Simulation summary

crystal	symmetry	functional	result
C16H11N3	P-1, triclinic	r2SCAN+rVV10	electron density of states mass 7.1 m_e; effective density of conduction states at 300 K 4.7e+20 per cm³; distance to the next conduction band 0.00 eV; hole mass 12 m_e; hole density of states mass 9.4 m_e; effective density of valence states at 300 K 7.3e+20 per cm³
PbUNbO6	P-31c	r2SCAN+U	sizes of spin moments (with spin-orbit coupling, U) 0.83 μB; net spin moment (with spin-orbit coupling) 0.93 μB per formula unit
CsNaPtCl6	P312, trigonal	r2SCAN+rVV10 shifted to the HSE06 gap	refractive index at long wavelengths 1.76; electronic permittivity 3.11; refractive index at 589 nm 1.82; birefringence at long wavelengths 0.005; birefringence at 589 nm 0.004; Abbe number 18
Ba2TbReO6	Fm-3m	r²SCAN	mean Bader charge (Ba) 1.58 e; mean Bader charge (Tb) 2.12 e; mean Bader charge (Re) 2.58 e; mean Bader charge (O) -1.31 e